Calculated properties

1. reaction Ru(hfac)2(CO)2* → Ru(hfac)2(CO)* + CO* on Ru(0001) precovered with 12.6 Si per nm², 1.59 nm² cell, hfac: hexafluoroacetylacetonate: optB88-vdW//rev-vdW-DF2 (remark: the same calculation in rev-vdW-DF2 missed its lab check on clean surfaces' barriers; the layer has a lower arrangement that the search missed; the surface itself rearranges; the search may have missed a lower arrangement of the layer) energy of the activated complex relative to the reactant in the gas phase -0.46 eV